Simulation summary

Calculations on BaMgAu2Ga [I-4m2] with r²SCAN yield a states at the Fermi level per eV per atom of its element (Ba 5d) of 0.61, a states at the Fermi level per eV per atom of its element (Au 5d) of 0.080, a states at the Fermi level per eV per atom of its element (Ga 4s) of 0.061 and a states at the Fermi level per eV per atom of its element (Ga 4p) of 0.85.
With r²SCAN, we obtain for Mo3FePtN [P213, no. 198] a states at the Fermi level per eV per atom of its element (Mo 4d) of 0.70, a states at the Fermi level per eV per atom of its element (Fe 3d) of 0.73, a states at the Fermi level per eV per atom of its element (Pt 5d) of 0.30 and a states at the Fermi level per eV per atom of its element (N 2p) of 0.10.